triclinic CuWO₄ by RPBE (remark: it relaxed far from the starting structure) -> bulk modulus 53 GPa [experiment: bulk modulus 139 GPa]
Sn4As3 (space group R-3m) by AM05 -> energy of formation -0.09 eV per atom
cubic SrCl₂ by r2SCAN+rVV10 -> static permittivity 7.0 [experiment: static permittivity 9.19 (298 K)]
CsCl-type TlI by HSEsol (remark: without LO-TO splitting) -> top optical phonon 30 cm⁻¹ [experiment: zone-centre TO phonon 52 cm⁻¹ (CsCl type)]
IrSe2 (space group Pnma) by optB88-vdW -> theoretical band gap 0.00 eV [experiment: optical gap 1.0 eV (300 K, direct, approximate)]
zircon-type ZrSiO₄ by r²SCAN -> electronic permittivity 3.87 [experiment: electronic permittivity 3.84 (zircon, above 10^12 Hz)]
chlorargyrite (AgCl) by GGA-PBEsol -> isotropic shear modulus 7.73 GPa, isotropic Young's modulus 22.2 GPa, isotropic Poisson's ratio 0.435, elastic constant C11 77.2 GPa, elastic constant C12 46.3 GPa, elastic constant C13 46.3 GPa [experiment: shear modulus 7.1 GPa, Young's modulus 20 GPa, Poisson's ratio 0.41 (cerargyrite), C11 60.5 GPa (single crystal), C12 36.11 GPa (NaCl type, single crystal, 300 K)]
rock-salt CaO (space group Fm-3m) by r2SCAN+D3 (remark: of the electrons alone, at long wavelengths) -> refractive index 1.88, birefringence 0.000 [experiment: refractive index 1.83 (cubic, at 589 nm, light microscopy)]
EuF2 (space group Fm-3m) by r2SCANh -> theoretical band gap 1.34 eV
K2O2 (space group Cmce) by PET-OMat (a learned potential that was trained on PBE), at its own relaxed structure and not DFT's -> energy of formation -1.06 eV per atom [experiment: formation enthalpy -494.1 kJ/mol (298.15 K)]
CsCuS₆ (space group P-1), lattice parameters and atomic positions from r2SCAN+rVV10 by B3LYP (remark: it relaxed far from the starting structure) -> theoretical band gap 2.24 eV [experiment: band gap 2.2 eV]
Ti₂AlC MAX phase (space group P6₃/mmc) by GGA-PBEsol -> elastic constant C33 284 GPa, elastic constant C44 115 GPa, elastic constant C66 127 GPa